Calculated properties

r2SCAN+U run on Mg2FeAl3O8 (Imm2, #44) finished: density = 3.88 g cm⁻³, energy above the convex hull of competing phases = 41 meV per atom
r2SCAN+U run on LaBiFe2O6 (R3, #146) finished: density = 7.50 g cm⁻³, energy above the convex hull of competing phases = 14 meV per atom
r2SCAN run on RbSnBi (P63mc, #186) finished: density = 5.55 g cm⁻³, energy above the convex hull of competing phases = -18 meV per atom, E_coh = 2.45 eV per atom
r2SCAN run on K2TaSbO6 (P23, #195) finished: density = 5.26 g cm⁻³, energy above the convex hull of competing phases = 33 meV per atom, E_coh = 5.25 eV per atom
r2SCAN+rVV10 run on CdZnSb4 (P21/c) finished: density = 5.62 g cm⁻³, energy above the convex hull of competing phases = 7 meV per atom, E_coh = 2.41 eV per atom
r2SCAN+rVV10 run on RuInGa2 (P-421m, #113) finished: density = 7.77 g cm⁻³, energy above the convex hull of competing phases = 7 meV per atom, E_coh = 4.19 eV per atom
r2SCAN run on HgGaAlGeAs4 (P-421m, #113) finished: density = 5.80 g cm⁻³, energy above the convex hull of competing phases = 35 meV per atom, E_coh = 3.04 eV per atom
rev-vdW-DF2 run on Sb2TeSe2 (R3m, #160) finished: density = 6.06 g cm⁻³, energy above the convex hull of competing phases = -2 meV per atom
r2SCAN+U run on BaCu10O6 (P42212, #94) finished: density = 5.84 g cm⁻³, energy above the convex hull of competing phases = 37 meV per atom
r2SCAN run on IrZnGa2 (P42/mnm, #136) finished: density = 9.40 g cm⁻³, energy above the convex hull of competing phases = -37 meV per atom, E_coh = 4.00 eV per atom, total density of states (TDOS) at EF = 0.06 per eV per atom
r2SCAN+U run on Ca2Fe3Sb(PO4)6 (R3, #146) finished: density = 3.35 g cm⁻³, energy above the convex hull of competing phases = 9 meV per atom
r2SCAN+rVV10 run on Y3Se4 (Pm-3m) finished: density = 5.24 g cm⁻³, energy above the convex hull of competing phases = 93 meV per atom, E_coh = 5.49 eV per atom, total density of states (TDOS) at EF = 0.21 per eV per atom
r2SCAN+rVV10 run on YInSnTe3 (P3m1, #156) finished: density = 5.91 g cm⁻³, energy above the convex hull of competing phases = 54 meV per atom, E_coh = 3.84 eV per atom, total density of states (TDOS) at EF = 0.03 per eV per atom
r2SCAN run on CsMgZnBiSe (C2221, #20) finished: density = 5.30 g cm⁻³, energy above the convex hull of competing phases = 45 meV per atom, E_coh = 2.54 eV per atom
r2SCAN run on WB (Cmcm, #63) finished: density = 15.47 g cm⁻³, energy above the convex hull of competing phases = 84 meV per atom, E_coh = 7.37 eV per atom, total density of states (TDOS) at EF = 0.39 per eV per atom; vs lab value: WB (tetragonal, I41/amd): cohesive energy = 7.73 eV per atom (atomization energy from thermochemical data at 298 K); WB (δ, tetragonal, I41/amd): density = 16 g/cm³
r2SCAN run on YAgSe2 (P3m1, #156) finished: density = 5.58 g cm⁻³, energy above the convex hull of competing phases = 19 meV per atom, E_coh = 4.43 eV per atom; vs lab value: YAgSe2 (orthorhombic, AgErSe2 type, P212121): density = 5.79 g/cm³ (X-ray density)
r2SCAN run on MgIr2Se4 (Fd-3m, #227) finished: density = 7.96 g cm⁻³, energy above the convex hull of competing phases = 51 meV per atom, E_coh = 4.36 eV per atom
r2SCAN+rVV10 run on Cs3K2SnP3 (P21/c) finished: density = 3.82 g cm⁻³, energy above the convex hull of competing phases = 18 meV per atom, E_coh = 2.54 eV per atom
r2SCAN+rVV10 run on KLaP2Se6 (P21/c, #14) finished: density = 4.38 g cm⁻³, energy above the convex hull of competing phases = -44 meV per atom, E_coh = 3.86 eV per atom
r2SCAN run on AgBiS2 (R-3m, #166) finished: density = 7.11 g cm⁻³, energy above the convex hull of competing phases = 10 meV per atom, E_coh = 3.08 eV per atom; vs lab value: AgBiS2 (matildite, P-3m1): density = 6.99 g/cm³ (calculated from X-ray cell)
r2SCAN+rVV10 run on Li3TaSb8O16 (C222, #21) finished: density = 5.74 g cm⁻³, energy above the convex hull of competing phases = 23 meV per atom, E_coh = 4.69 eV per atom
r2SCAN run on ZnGaGeN3 (P21, #4) finished: density = 6.07 g cm⁻³, energy above the convex hull of competing phases = 3 meV per atom, E_coh = 4.17 eV per atom
r2SCAN run on SrLu3AlSiO9 (P21/c, #14) finished: density = 6.79 g cm⁻³, energy above the convex hull of competing phases = 45 meV per atom, E_coh = 6.78 eV per atom
r2SCAN run on TlIn (I41md) finished: density = 9.21 g cm⁻³, energy above the convex hull of competing phases = 50 meV per atom, E_coh = 2.20 eV per atom, total density of states (TDOS) at EF = 0.45 per eV per atom